Simulation summary

At the ωB97M-V/SMD//B3LYP-D4 with no outer waters level, aqueous [GaI2(H2O)4]⁺ (octahedral, singlet) shows a WBI(Ga–I) of 0.84, a smallest WBI between Ga and a coordinated water molecule of 0.33 and a largest Ga–water Wiberg bond order of 0.34.